Simulation summary

DFT (r2SCAN) predicts that In on Ga's site next to interstitial H in wurtzite GaN (P63mc) (charge +1, Cs symmetry) has a bond length r(H–N) in the defect centre of 1.028 Å, a H···N distance from the defect H atom to the nearest acceptor it points toward of 2.233 Å and a total spin moment m_spin of 0 μB.